Simulation summary

Compound, Space group, Case, Method, Remark, Surface energy [J/m²], experiment
Ni2GeSi, "Pmm2, No. 25", "(110) slab, film 9.1 angstroms in thickness", DFT-LDA, -, 1.07, -
wurtzite InN, "P63mc, No. 186", "(11-20) slab, film 5.4 angstroms in thickness", GGA-PBE, -, 1.31, -
HfTiSi2, Pmc21, "(010) surface, 10.2 Å film", PET-OMAD-S (machine-learned potential), -, 2.40, -
Ti7C2N5, "C2/m, No. 12", "(100) slab, film 9.4 angstroms in thickness", GGA-PBEsol, -, 2.24, -
TiVC2, "P4/mmm, No. 123", "(110) slab, film 16.8 angstroms in thickness", r²SCAN, -, 1.41, -
BaMg2Tl, Fm-3m, "(110) surface, 5.4 Å film", PBE+D3(BJ), doubtful: it includes the strain energy of another functional's geometry, 0.50, -
Pt2Mo-type VNi2, "Immm, No. 71", "(010) slab, film 3.6 angstroms in thickness", GGA-PBE, -, 2.77, -
Zr3WRu2Si3, "Amm2, No. 38", "(010) slab, film 11.8 angstroms in thickness", PET-MAD-S 1.6 (machine-learned potential), -, 2.56, -
K2Sn2CTe, P3m1, "(11-20) surface, 5.7 Å film", optB86b-vdW, doubtful: it includes the strain energy of another functional's geometry, 0.17, -
Sn, Fm-3m, "(110) surface, 6.8 Å film", DFT-LDA, -, 0.41, Sn (phase not stated): mean surface energy = 0.68 J/m² (at melting point)
α-quartz SiO2, "P3221, No. 154", "(0001) slab, film 11.0 angstroms in thickness", PBE+D3(BJ), doubtful: it includes the strain energy of another functional's geometry, 2.24, "SiO2 (quartz, P3121): mean surface energy = 0.78 J/m² (powder)"
NaBiTe2, "R-3m, No. 166", "(11-20) slab, film 9.0 angstroms in thickness", GGA-PBE, -, 0.27, -